Within DFT (PBEsol), RuCo₄In₂Ga (space group I4mm) is found to have an E_form of 0.1 eV per atom.
Within SCAN+rVV10, NiCu3 (space group C2/m) is found to have a density of states within about 0.4 eV of the Fermi energy of 0.478 states/eV per atom.